Calculated properties

We ran HSE06 hybrid DFT on the Oᵢ–Ga_Si center in 4H-silicon carbide (4H polytype, charge 0, spin 1/2, on the quasi-cubic site of Si, about Cs symmetry, nucleus: C with 3 Si at 1.86 to 1.88 Å and 1 Ga at 1.96 Å, 3.11 Å from the atom with the most spin) and found that its ¹³C Fermi contact term a is 28.2 MHz, its ¹³C anisotropic hyperfine parameter b (A∥ = a + 2b) is 4.88 MHz, its atomic spin population (Voronoi partitioning) is 0.048 electrons, its site-projected net spin of s character (PAW sphere) is 0.005 electrons and its p-projected spin magnetization within the atom's PAW sphere is 0.026 electrons. We ran HSE06 hybrid DFT on a Ga_C center in diamond (carbon) (charge 0, spin 1/2, about C3v symmetry, nucleus: C with 4 C at 1.49 to 1.56 Å, 1.49 Å from the atom with the most spin, mean of 3 alike) and found that its ¹³C Fermi contact term a is -12.1 MHz, its ¹³C anisotropic hyperfine parameter b (A∥ = a + 2b) is 2.98 MHz, its atomic spin population (Voronoi partitioning) is 0.012 electrons, its site-projected net spin of s character (PAW sphere) is -0.002 electrons and its p-projected spin magnetization within the atom's PAW sphere is 0.005 electrons.